DFT results

PBE0-D3(BJ) gives the gas-phase reaction LaF → La + F an initial-state La-F bond length for the ligand that is lost of 2.025 angstrom, a total WMBO to the leaving ligand of 1.07, a k_rel (relaxed force constant) of the bond undergoing dissociation of 309 N/m, a q_Bader(LG), reactant (LG = leaving group) of -0.74 e and a vertical bond dissociation energy, electronic energy only of 654 kJ/mol.
HSE06 (partly with r2SCAN force constants) + T-matrix and Boltzmann transport predicts that interstitial Mo in zinc-blende GaAs [F-43m] (neutral, 1e20 defects/cm³) (remark: the same calculation in r2SCAN missed its lab check; from a small supercell, whose images affect the defect strongly) has an average inverse relaxation time for phonon-defect scattering at 0.5 THz of 0.048 ns⁻¹, an average inverse relaxation time for phonon-defect scattering at 1 THz of 1.1 ns⁻¹, an average inverse relaxation time for phonon-defect scattering at 1.5 THz of 13 ns⁻¹, an average inverse relaxation time for phonon-defect scattering at 2 THz of 120 ns⁻¹, an average inverse relaxation time for phonon-defect scattering at 3 THz of 100 ns⁻¹ and an average inverse relaxation time for phonon-defect scattering at 4 THz of 130 ns⁻¹.